DFT results

HSE06@PBE predicts that a two-dimensional crystal of Ga2TeSe [P3m1, No. 156] (2L) has an ionization energy of 5.29 eV.
DFT (PBE) gives the NiAs-type NiBi(11-20) surface (film thickness 6.2 Å) a density of states within about 0.4 eV of the Fermi level of 0.882 states/eV per atom.